First-principles data

## Al (space group Fm-3m), Al vacancy
RPBE + transition-state theory with r2SCAN vibrations results
remark: the same calculation in r2SCAN missed its lab check on diffusion in compounds, but not in pure metals
base-10 logarithm of the defect diffusivity in cm²/s at 300 °C: -6.7

## vapor-phase In(OSiH₃) splitting into one indium atom and SiH₃O
PBE0-D3(BJ)//ωB97X-D3(BJ) results
remark: not checked against measurements
bond dissociation energy at 0 K: 4.26 eV

## diamond cubic silicon (space group No. 227), Sc interstitial, net spin moment: 2 μB for charge +1, 3 μB for charge 0
hybrid DFT (HSE06) results
remark: the spin is unsure
mass-weighted lattice relaxation ΔQ between the +1 and 0 charge states: 0.76 amu^½ Å
peak atomic displacement for the +1/0 charge-state pair: 0.05 Å

## wurtzite GaN containing 25 at.% yttrium relative to total cations, unstressed single-domain crystal, disorder represented by a single Ga₃₆Y₁₂N₄₈ quasirandom cell
DFT (r2SCAN) results
remark: not checked against measurements
piezoelectric modulus e33: 1.59 C m⁻²
piezoelectric modulus e31: -0.62 C m⁻²
piezoelectric modulus e15: -0.33 C m⁻²
substrate-clamped piezoelectric coefficient (e31,f): -1.34 C m⁻²

## CH3CC adsorbed on Si-terminated NbSi2(10-12)
rev-vdW-DF2 results
shortest adsorbate-to-substrate C–Si bond distance: 1.87 Å
shortest adsorbate-to-substrate C–Nb bond distance: 2.33 Å
longest intra-adsorbate C-C bond length: 1.51 Å
intra-adsorbate C–H bond length: 1.10 Å

## aqueous conversion of [Cu(C3H6NO3)(H2O)4]⁺ (octahedral, doublet, ligand bound by 1 amine N and 1 carboxyl O, protonated at alcohol O) to [Cu(C3H6NO3)(H2O)2]⁺ (square pyramidal, doublet, ligand bound by 1 alcohol OH, 1 amine N and 1 carboxyl O, protonated at coordinated alcohol O), balanced by liquid water; ligand, in any protonation state: L-serinate
r2SCAN-D4/SMD//B3LYP-D4 with no outer waters results
remark: not checked against measurements
standard Gibbs free energy change at 25 °C: 5.7 kJ mol⁻¹

## W(110) (clean surface), reaction HfCp2Cl2 → Hf(C5H5)2Cl* + Cl* (HfCp2Cl2 = dichlorobis(cyclopentadienyl)hafnium), at a gas pressure of 10 Pa, in a 1.13 nm² simulation cell
transition-state theory on r2SCAN+rVV10 results
remark: this method missed its lab check on sticking probabilities; an upper limit; no saddle was found; the adsorbed molecule has a nearly broken bond
common logarithm of the net per-site reaction rate in s⁻¹ at 150 °C, competition from other reactions ignored: 4.1
common logarithm of the net per-site reaction rate in s⁻¹ at 250 °C, competition from other reactions ignored: 4.1
common logarithm of the net per-site reaction rate in s⁻¹ at 350 °C, competition from other reactions ignored: 4.0
common logarithm of the net per-site reaction rate in s⁻¹ at 450 °C, competition from other reactions ignored: 4.0

## amorphous SiO₂ with 4.1 OH groups per square nanometer, reaction O-H* + AlMe2(OiPr) → O-AlMe(OiPr)* + CH4 (first ligand exchange), A = 1.45 nm² per surface cell
rev-vdW-DF2//r2SCAN+rVV10 results
remark: r2SCAN+rVV10 missed its lab check on barriers; one patch of a glass that a learned potential made; the reference surface relaxed to a lower form
ΔE‡ (from the adsorbed state): 0.62 eV
ΔE‡ measured from the infinitely separated reactants: -1.00 eV
backward barrier from the adsorbed products: 1.17 eV

## reaction Ir(EtCp)(chd)* → Ir(EtCp)* + chd* on Ir(211) precovered with 1.6 (EtCp) per nm², 1.82 nm² cell, chd: 1,3-cyclohexadiene
harmonic transition-state theory on r2SCAN+rVV10//rev-vdW-DF2 results
remark: the same calculation in rev-vdW-DF2 missed its lab check on clean surfaces' barriers; may be too fast, as any rise to the separated fragments isn't counted
log10 of the forward rate coefficient in s⁻¹ at 200 °C: 6.1
log10 of the forward rate coefficient in s⁻¹ at 300 °C: 7.3
log10 of the forward rate coefficient in s⁻¹ at 400 °C: 8.3
log₁₀ of the reaction probability per gas-surface collision at 300 °C, without blocking by the layer: 0.0

## fluorinated α-Al₂O₃(0001) with 15.3×10¹⁴ F/cm², ligand transfer F* + AlCl(CH3)2 → Cl* + AlF(CH3)2, which hands Cl to a top Al atom (originally bonded to 3 O and 3 F; already with 1 Cl in place of as many F), surface area of 1.37 nm² per cell
ωB97M-V//r2SCAN+rVV10 results
remark: r2SCAN+rVV10 missed its lab check on barriers; a lower path may exist; a surface atom is also pulled from its site; the product has a lower form
effective barrier including desorption, defined as the largest rise from any state to a later state: 2.50 eV

## Cl on O's site in amorphous In-Zn oxide (In:Zn = 5:1), at an O site originally bonded to Zn at 1.90 Å, In at 2.09 Å, In at 2.22 Å
HSE06 (relaxed in HSE06) results
remark: a learned potential made the glass; not checked against measurements; one site in one model
V_O filling energy per ½Cl₂ (charge 0 vacant, +1 occupied, εF at the CBM, negative if energy is released): -3.69 eV
V_O filling energy per ½Cl₂ (charge +2 vacant, +1 occupied, εF at the CBM, negative if energy is released): -0.77 eV

## polar orthorhombic (Pca21) Hf0.5Zr0.5O2 with Sm on 6.25% of the cation sites and compensating vacancies on 1.56% of the O sites, stress-free, one quasi-random Hf15Zr15Sm2O63 cell, uniform polarization reversal with oxygen crossing the cation planes, through Pbcm
r2SCAN+rVV10 results
remark: not checked against measurements
ΔEsw (switching barrier): 139.9 meV per formula unit
ΔE(reversed − initial), same dopant site occupancy: 4.4 meV per formula unit
switched charge density along c divided by two (Ps): 65.8 μC cm⁻²